| formula | symmetry | functional | interband imaginary permittivity ε″ at 3 eV | interband imaginary permittivity ε″ at 5 eV |
|---|---|---|---|---|
| SrIr2InSn | P4/nmm | r²SCAN | 9.8 | 4.9 |